Y2RuPt3Si4 (P-4m2, #115) by r2SCAN meta-GGA => average Bader volume of Y 14.6 Å3, average Bader volume of Ru 19.2 Å3, average Bader volume of Pt 24.5 Å3, average Bader volume of Si 11.7 Å3
TaNb4Ni4P4 (I4/m, #87) by r2SCAN meta-GGA => average Bader volume of Ta 15.1 Å3, average Bader volume of Nb 13.5 Å3, average Bader volume of Ni 10.8 Å3, average Bader volume of P 15.1 Å3
Cs3AuS (Pnma, #62) by r2SCAN+rVV10 => average Bader volume of Cs 40.0 Å3, average Bader volume of Au 47.3 Å3, average Bader volume of S 42.9 Å3
Cr4Rh3Pt (Pmma, #51) by r2SCAN meta-GGA => average Bader volume of Cr 10.3 Å3, average Bader volume of Rh 16.7 Å3, average Bader volume of Pt 18.9 Å3
EuRu(PO4)2 (C2/m, #12) by r2SCAN meta-GGA => average Bader volume of Eu 17.2 Å3, average Bader volume of Ru 11.2 Å3, average Bader volume of P 2.8 Å3, average Bader volume of O 14.4 Å3
NiAl (Pmmn, #59) by r2SCAN meta-GGA => average Bader volume of Ni 17.8 Å3, average Bader volume of Al 6.0 Å3
SiBr2F10 (P21/c, #14) by r2SCAN+rVV10 => average Bader volume of Si 2.3 Å3, average Bader volume of Br 18.1 Å3, average Bader volume of F 13.9 Å3
Zr2PdZn (I4/mmm) by r2SCAN meta-GGA => average Bader volume of Zr 15.9 Å3, average Bader volume of Pd 22.9 Å3, average Bader volume of Zn 18.3 Å3
Co2Pd6Cu (Fmmm, #69) by r2SCAN meta-GGA => average Bader volume of Co 10.7 Å3, average Bader volume of Pd 15.5 Å3, average Bader volume of Cu 10.9 Å3
ordered ZrAs0.2P0.8 (Immm, #71) by r2SCAN meta-GGA => average Bader volume of Zr 13.7 Å3, average Bader volume of As 25.2 Å3, average Bader volume of P 23.7 Å3
orthorhombic Al2Mo3O12 by r2SCAN meta-GGA => average Bader volume of Al 3.2 Å3, average Bader volume of Mo 11.3 Å3, average Bader volume of O 17.2 Å3
CaLa3Co (Pm-3m, #221) by r2SCAN meta-GGA => average Bader volume of Ca 29.4 Å3, average Bader volume of La 38.8 Å3, average Bader volume of Co 28.8 Å3